PET-OMat-S (machine-learned potential) gives As substituting for P (next to 4 Mo and 2 Ti) in TiMoP2 (Imm2) (1 in 18) a substitution energy E_sub of 0.7 eV.

HSE06 predicts that the AlBN2(11-20) surface (P3m1) (5.7-Å-thick slab) has an ionization potential of 5.8 eV.

PET-OMAD-S (machine-learned potential) predicts that the In2AlAsSb2(010) surface (Imm2) (6.6-Å-thick slab) has a surface formation energy of 0.5 J m⁻².

GGA-PBEsol gives a neutral La vacancy in LaYCu2Sb4 (P4mm) (32-atom cell, from the pure elements) a formation energy E_f of 4.1 eV.

PBE0 gives Sb substituting for Ge (site 2 of 5) in SiGe5N8 (Pm) (20% Sb) (remark: doubtful) a calculated largest spacing between adjacent energy levels near the Fermi level of 1.480 eV.

GGA-PBEsol gives the (11-20) surface of TaNb3Mo2 (P-3m1) (4.6 Å film) an average nearest-neighbor distance ⟨dNN⟩ of 2.621 Å, a z_max − z_min of the slab's atomic positions of 2.267 Å and a shortest interatomic distance d_min of 2.592 Å.

optB88-vdW predicts that Hf substituting for Ca in C15 CaPt2 (Fd-3m) (1 in 8) (remark: doubtful: it includes the strain energy of another functional's geometry) has a substitution energy E_sub of 1.4 eV.

GGA-PBE predicts that a thin film exposing the (111) face of K (around 12 angstroms thick, outermost potassium swapped out for cesium) (remark: doubtful) has an electronic density of states near the Fermi level (within about 0.2 eV) of 1.062 states/eV per atom.

GGA-PBE gives Zr substituting for Ti in Ti6Ir7Al16 (Fm-3m) (1 in 6) a length of lattice vector a of 12.19 Å, an average distance from the dopant site to its 16 nearest neighbors of 3.088 Å and a change in cell volume per atom of 0.798 %.

GGA-PBEsol predicts that substitutional Sr on the Y site (SrY) (site 2 of 2) in Y2Sc3GaN6 (P3m1) (substituted fraction x = 1/8) has a length of lattice vector a of 3.253 Å, a lattice parameter c of 15.73 Å, an average distance from the dopant site to its 6 nearest neighbors of 2.475 Å and a change in cell volume per atom of 0.896 %.

optB88-vdW predicts that a sheet of In2SeS (P3m1) (1 layer) (remark: doubtful) has an electron affinity of 4.8 eV.

PET-MAD-S 1.6 (machine-learned potential) gives substitutional Pb on the Ga site (PbGa) (next to 2 N) in Ga4NAs2Sb (Pmm2) (substituted fraction x = 1/16) a substitution energy E_sub of 0.0 eV.

PET-MAD-S 1.6+D3(BJ) (machine-learned potential) predicts that the (11-20) surface of YAlO3 (R-3c) (10.6 Å film) has a surface formation energy of 1.8 J m⁻².

LDA gives the (010) surface of Si2CGe (Cm) (3.4 Å film) an electron affinity of 4.3 eV.

PET-OMat-S (machine-learned potential) gives FeCoNi (I4mm) a Voigt–Reuss–Hill shear modulus of 56.86 GPa, a Young's modulus (Voigt–Reuss–Hill average) of 153.6 GPa, an elastic modulus C11 of 317.3 GPa, an elastic modulus C12 of 66.26 GPa, an elastic modulus C13 of 132.4 GPa and an elastic modulus C33 of 244.6 GPa. Experiment gives FeCoNi (fcc, Fm-3m) a shear modulus of 62.1 GPa and a Young's modulus of 162.3 GPa (tensile test).

GGA-PBEsol predicts that the Mg2CdO3(10-10) surface (P-3m1) (8.1-Å-thick slab) (remark: doubtful: it includes the strain energy of another functional's geometry) has a surface formation energy of 2.6 J m⁻².

PBE+D3(BJ) gives a neutral Cu interstitial (Cu_i) in trigonal Se (P3221) (27 atoms per supercell, pure elements as reference) (remark: doubtful) a formation energy E_f of 1.2 eV.

r²SCAN predicts that a thin film exposing the (100) face of MnO2 (thickness t ≈ 9 Å) (remark: not the ground state) has a magnetic moment per atom of 1.0 μB per atom.

GGA-PBE gives the (100) surface of Ni2GaSb (Pmn21) (3.7 Å film) a workfunction of 4.4 eV.

GGA-PBEsol gives the (001) surface of WMo2Si6 (Immm) (4.8 Å film) a surface formation energy of 2.9 J m⁻².

vdW-DF-cx predicts that substitutional P on the O site (PO) in calcite-type CrBO3 (substituted fraction x = 1/24) has a M_tot per cell of 23 Bohr magnetons and a max. atomic spin moment ms of 2.853 Bohr magnetons.

rSCAN predicts that a thin film exposing the (001) face of RbBr (around 10 angstroms thick, outermost rubidium swapped out for cesium) has an electron affinity of 0.9 eV.

GGA-PBEsol gives the CoNiSi4(101) surface (P4/mmm) (9.3-Å-thick slab) (remark: doubtful: it includes the strain energy of another functional's geometry) a surface formation energy of 1.5 J m⁻².

GGA-PBE gives PtAuIn4 (R-3m) an elastic modulus C33 of 101.8 GPa and an elastic modulus C44 of 22.53 GPa.